We ran ωB97M-V/C-PCM//B3LYP-D4 on the etch reaction of SiHF₂-SiH₃ with NH₄⁺/F⁻ (silicon cluster model, Si-Si bond breaking, aqueous) (associative route in 1 M pre-associated etchant with 3 extra explicit solvent waters) (remark: this method missed its lab check; the change with temperature is unreliable) and found that its log10 of the per-bond transition state theory rate in s⁻¹ at 80 °C with 1 M preformed etchant complex is 1.5.

We ran r2SCAN-D4/SMD//B3LYP-D4 on the aqueous cleavage of the W-O bond of WO2(OH)-OWO2OH (a cluster model of WO3) by OH⁻ (3 further explicit waters, etchant at 1 mol/L, hydrolysis) (remark: this method missed its lab check; the change with temperature is unreliable; the vibrations don't confirm a saddle; the metal has fewer neighbors than in many solids, so may react far more easily than its film; the metal may hold too few waters; ωB97M-V's barriers on metals are below measured ones; forms with a further bridge, which can be much lower, were left out) and found that its log10 of the per-bond transition state theory rate in s⁻¹ at 80 °C in 1 M etchant is 7.7.

When H₃PO₄-induced splitting of ScF₂(H₂O)-OSc(OH)₂(H₂O) (Sc₂O₃ model cluster) at its Sc–O bond under aqueous conditions (with 3 extra explicit water molecules and 1 M etchant, route where the new group first attaches to the metal) is calculated with PBE0-D3(BJ)/SMD//B3LYP-D4 (remark: this method missed its lab check; the change with temperature is unreliable; the metal has fewer neighbors than in many solids, so may react far more easily than its film; the metal may hold too few waters; ωB97M-V's barriers on metals are below measured ones; forms with a further bridge, which can be much lower, were left out), the log10 of the per-bond transition state theory rate in s⁻¹ at 80 °C in 1 M etchant is 6.5 and the log10 of the per-bond transition state theory rate in s⁻¹ at 160 °C in 1 M etchant is 7.5.

We ran r2SCAN-D4/SMD//B3LYP-D4 on Ta–N bond breaking by HF₂⁻(aq) in the TaO(OH)₂-NHTaO(OH)₂ cluster model of an oxidized Ta nitride surface (with 3 extra explicit water molecules and 1 M etchant, route where the new group first attaches to the metal) (remark: this method missed its lab check; the metal has fewer neighbors than in many solids, so may react far more easily than its film; the metal may hold too few waters; ωB97M-V's barriers on metals are below measured ones; forms with a further bridge, which can be much lower, were left out) and found that its log10 of the per-bond transition state theory rate in s⁻¹ at 25 °C in 1 M etchant is 5.3.

We ran PBE0-D3(BJ)/SMD//B3LYP-D4 on the aqueous cleavage of the Ge-O bond of Ge(GeH3)2(OH)-OGeH3 (a cluster model of germanium's native oxide) by H3PO4 (3 further explicit waters, etchant at 1 mol/L, associative path) (remark: this method missed its lab check; the change with temperature is unreliable) and found that its log10 of the per-bond transition state theory rate in s⁻¹ at 80 °C in 1 M etchant is 5.7 and its log10 of the per-bond transition state theory rate in s⁻¹ at 160 °C in 1 M etchant is 5.0.

When HCl-induced splitting of Sn(OH)₂F-OSn(OH)₃ (SnO₂ model cluster) at its Sn–O bond under aqueous conditions (explicit solvation by 3 extra waters, 1 molar etchant in preassociated form, bond from metal to entering group formed first) is calculated with PBE0-D3(BJ)/SMD//B3LYP-D4 (remark: this method missed its lab check; the change with temperature is unreliable; the metal has fewer neighbors than in many solids, so may react far more easily than its film; the metal may hold too few waters; ωB97M-V's barriers on metals are below measured ones; forms with a further bridge, which can be much lower, were left out), the log10 of the per-bond transition state theory rate in s⁻¹ at 80 °C with 1 M preformed etchant complex is 5.9.

We ran ωB97M-V/C-PCM//B3LYP-D4 on the oxidative attack of aqueous HO₂⁻ on the Si–Ge bond of the Si(OH)₂F–GeH₃ cluster model of SiGe (stepwise oxidative pathway, 1 M etchant, 3 added explicit waters) (remark: this method missed its lab check; the change with temperature is unreliable; the vibrations don't confirm a saddle; ωB97M-V's barriers for Ge and SiGe are far above those from measured etch rates) and found that its log10 of the per-bond transition state theory rate in s⁻¹ at 80 °C in 1 M etchant is 7.7.

When the rupture of the Si–N linkage upon H₂PO₄⁻ attack on Si(NHSiH₃)₂(NH₂)–NHSiH₃ (a molecular model of silicon nitride) in aqueous media (3 additional explicit H₂O, etchant at 1 mol L⁻¹, associative reaction path) is calculated with r2SCAN-D4/SMD//B3LYP-D4 (remark: this method missed its lab check; the change with temperature is unreliable; ωB97M-V's Si-N barriers are far below those from measured etch rates), the log10 of the per-bond transition state theory rate in s⁻¹ at 80 °C in 1 M etchant is 6.3 and the log10 of the per-bond transition state theory rate in s⁻¹ at 160 °C in 1 M etchant is 5.5.

When the aqueous cleavage of the Si-Si bond of Si(SiH3)F2-SiH3 (a cluster model of silicon) by water (2 further explicit waters, in pure water, associative path) is calculated with PBE0-D3(BJ)/SMD//B3LYP-D4 (remark: this method missed its lab check; the change with temperature is unreliable), the lg(k/s⁻¹) per bond from Eyring theory in pure H2O at 80 °C is -2.2 and the lg(k/s⁻¹) per bond from Eyring theory in pure H2O at 160 °C is -1.0.

We ran LC-ωPBE-D3(BJ)/SMD//B3LYP-D4 on HF attack on cluster-modeled low-k organosilicate (Si(CH₃)(OH)₂-OSiH₃) in water with Si-O bond rupture (4 additional explicit H₂O, etchant at 1 mol L⁻¹, associative reaction path) (remark: this method missed its lab check; the change with temperature is unreliable) and found that its log10 of the per-bond transition state theory rate in s⁻¹ at 80 °C in 1 M etchant is 0.7.

We ran r2SCAN-D4/SMD//B3LYP-D4 on the aqueous oxidation of the Si-As bond of SiF3-AsH2 (a cluster model of arsenic-doped silicon) by peracetic acid (stepwise oxidative pathway, 1 M etchant, 3 added explicit waters) (remark: this method missed its lab check; the change with temperature is unreliable) and found that its log10 of the per-bond transition state theory rate in s⁻¹ at 80 °C in 1 M etchant is 6.5.

When the aqueous oxidation of the Si-Si bond of SiH(OH)-Si on an edge of a ten-atom cage cut from silicon and capped with H, as on a (100) face (a cluster model of silicon) by H2O2 with HF (3 further explicit waters, etchant at 1 mol/L, its parts already together, multistep oxidation) is calculated with LC-ωPBE-D3(BJ)/SMD//B3LYP-D4 (remark: this method missed its lab check; the change with temperature is unreliable), the log10 of the per-bond transition state theory rate in s⁻¹ at 80 °C with 1 M preformed etchant complex is -2.2.